1. AlVO(BO3) [Pnma]: r2SCAN+U G-modulus 79 GPa, elastic modulus 206 GPa
2. WVSrBaO6 [R-3m]: HSE06 hybrid DFT calculated minimum direct band gap 1.28 eV, crystallographic density Dx 7.19 g cm⁻³, E_compound − E_competing phases 5 meV per atom
3. Th4NiN3 (111) [Cmcm], non-spin-polarized: r2SCAN meta-GGA surface energy γ 1.18 J m-2
4. V2FeMn3F12 [P2], transition: Curie: r2SCAN+U fit to orders MFA Curie temperature from a fit to different magnetic orderings 51 K, Weiss temperature θ from a fit to spin-configuration energies -25 K, magnon bandwidth W from a fit to the energies of magnetic configurations 10 meV, spin-wave stiffness D from energy mapping 23 meV Å²
5. zinc titanium nitride (ZnTiN2) [I-42d], carriers: electrons: HSE06 hybrid DFT HSE06 electron effective mass along the lightest direction 0.66 m₀, HSE06 electron effective mass along the heaviest direction 0.74 m₀, assured HSE06 electron DOS effective mass 0.68 m₀, Nv*K* (electrons, HSE06) 1, assured HSE06 conduction-band complexity factor 1, smallest HSE06-calculated vertical energy difference between the electron band and the next band near the CB edge 1.39 eV
6. CuS [R-3m]: r2SCAN+rVV10 crystallographic density Dx 4.79 g cm⁻³, energy of cohesion 3.88 eV/atom, electronic density of states at the Fermi level N(EF) 0.279 per eV per atom [measured: CuS (P63/mmc): cohesive energy = 670.2 kJ/mol (standard enthalpy of atomisation at 298 K); CuS (hexagonal, P63/mmc): density = 4.76 g/cm³ (298 K)]
7. Ca3RhBi3 [P21/m]: r2SCAN meta-GGA volume 29.8 A^3/atom
8. MoMnY2O6 [P21/c]: r2SCAN+U G-modulus 62 GPa, elastic modulus 166 GPa
9. Ca2GaC2N5 [Cm]: r2SCAN meta-GGA E_form -0.89 eV/atom
10. Cu5C2S [P63mc]: r2SCAN meta-GGA net magnetic moment μ 0.00 μ_B/atom
11. SnFe3Nb2 [P63/mmc]: r2SCAN meta-GGA net magnetic moment μ 0.00 μ_B/atom
12. ZrScYO5 [P21/c]: r2SCAN meta-GGA volume 12.6 A^3/atom
13. RbBC8 [P-62m], (0001) surface: r2SCAN+rVV10 (remark: may be polar) surface energy γ 0.35 J m-2
14. MnZrAs2 (01-12) [P-3m1]: r2SCAN meta-GGA surface energy γ 0.56 J m-2
15. Sb2Po2S [R-3m]: r2SCAN+rVV10 G-modulus 19 GPa, elastic modulus 48 GPa
16. Cd2K2OTe2 [I4/mmm]: DFT (PBEsol) volume 26.4 A^3/atom
17. Ga2Pt2Te5 [Pm]: r2SCAN+rVV10 net magnetic moment μ 0.00 μ_B/atom
18. Ni4Bi2S [P63/mmc]: r2SCAN+rVV10 E_form 0.02 eV/atom
19. HgTi [P4/mmm]: r2SCAN meta-GGA E_form -0.12 eV/atom
20. CrSr2F6 [P4/mbm]: r2SCAN+U calculated minimum direct band gap 2.84 eV
21. 1T-zirconium ditelluride: r2SCAN+rVV10 net magnetic moment μ 0.00 μ_B/atom
22. V2SiO6 [P1]: r2SCAN+U crystallographic density Dx 3.86 g cm⁻³, E_compound − E_competing phases 70 meV per atom
23. CuBiO2F [Cc]: r2SCAN+rVV10 max. atomic moment 0.62 μB, μ_0M_s 0.00 T, energetic preference for ferromagnetism over the lowest-lying alternative ordering -48.2 meV per magnetic atom
24. CrAlSc3N5 [Cm]: r2SCAN meta-GGA E_form -1.78 eV/atom